Calculated properties

At the LAK on r²SCAN geometries level, an In atom (neighbours O at 2.05, 2.11, 2.11, 2.21 and 2.38 Å; nearest metal Ga at 3.02 Å; 2.8 Å from the defect) at an O vacancy holding one H (charge 0; as H on metal; the missing O was bonded to 3 In and 1 Zn; nearest metals In at 2.1 Å, Zn at 2.3 Å, In at 2.5 Å, In at 2.8 Å and Ga at 3.0 Å) in amorphous InGaZnO4 (remark: a learned potential made the glass; this form is never the stable one in HSE06) shows a s-channel spin population in the atom's projector augmented-wave sphere of 0.004 electrons, a p contribution to the atom's net spin in its projector augmented-wave (PAW) sphere of 0.003 electrons and a d contribution to the atomic spin moment inside the PAW sphere of 0.000 electrons.
At the r²SCAN+rVV10 level, the band of the C-H stretch of CH bonded to two C (5 modes per cell) at the reacting site after the step O-H* + SiPh(OMe)3 → O-SiPh(OMe)2* + MeOH on α-cristobalite SiO2(101) with 4.9 single silanols per nm² (1.6 nm² cell) (remark: not checked against measurements; the product may have lower forms) shows an IR intensity per cell from the dynamic dipole normal to the surface of 20 km/mol.